Computed values

We ran PET-OMAD-S (machine-learned potential) on MgZrN2 (R-3m) and found that its bulk modulus is 186 GPa.
We ran HSE06 hybrid DFT on CaNiAuSi₂ (I-4m2) and found that its electronic density of states near the Fermi level (within about 0.2 eV) is 0.373 states/eV per atom, its G_Hill is 48.39 GPa, its E_VRH is 126.4 GPa, its elastic stiffness coefficient c11 is 177.9 GPa, its elastic stiffness coefficient c12 is 52.45 GPa and its elastic stiffness coefficient c13 is 82.77 GPa.
When KNa₂As (Pmmn) is calculated with HSE06 hybrid DFT, the ΔEf is -0.44 eV atom⁻¹.
When IrRhZn₄Si₂ (P-6m2) is calculated with PET-OMAD-S (machine-learned potential), the G_Hill is 62.13 GPa, the E_VRH is 163.8 GPa, the elastic stiffness coefficient c11 is 269.4 GPa, the elastic stiffness coefficient c12 is 152.4 GPa, the elastic stiffness coefficient c13 is 74.57 GPa and the elastic stiffness coefficient c33 is 232.6 GPa.
We ran DFT-LDA on LiNbOsSi (F-43m) and found that its frequency of the lowest Γ-point optical mode (negative values denote imaginary frequencies) is 219.6 cm^-1.
We ran r2SCAN meta-GGA on gallium nitride (R3m) (at 5 GPa) and found that its volume strain εV is -2.384 %.
We ran r2SCAN meta-GGA on Na₄RaP₂ (R-3m) (-3% axial strain in the [1-100] direction) and found that its V/N is 25.8 Å³ per atom.
We ran r²SCAN+D3(BJ) on MgHg₄S₄Se (R3m) (ε_biax = -0.8% in the (0001) plane) and found that its E_strain is 0.933 meV per atom and its mean in-plane stress σ∥ (positive = tensile) is -0.726 GPa.